r2SCAN on r2SCAN+rVV10 geometries run on α-cristobalite SiO2(101) with 4.9 single silanols per nm², C atom (in C4H13MoN2; bonded to 3 H and N; 2.5 Å above the adsorbate-free surface's top heavy atom; one of 2 alike) of the adsorbed product of the step O-Mo(NMe2)3* → O-MoH(NMe2)2* + MeN=CH2 (earlier: Mo(NMe2)4 binds at O-H and loses NMe2 as HNMe2), coverage 0.61 per nm² (remark: not fully relaxed in its magnetic state; the product may have lower forms) finished: ground-state q_Bader(C) = 0.34 e, final-state partial charge on C from Bader analysis, including the charge of the core hole = -0.78 e, gain in QTAIM electron population of the adsorbate due to the core hole (exaggerates the charge transfer) = 0.11, max–min spread in initial-state C 1s chemical shifts among like atoms = 0.12 eV
r2SCAN on r2SCAN+rVV10 geometries run on 0.25 ML O(hcp)/Ru(0001)-(2×2), C atom (bonded to 3 H and Si; C-Si 1.86 Å; one of 2 alike) of intact adsorbed SiMe3(NMe2), surface coverage 0.99 nm⁻² finished: ground-state q_Bader(C) = -0.72 e, max–min spread in initial-state C 1s chemical shifts among like atoms = 0.12 eV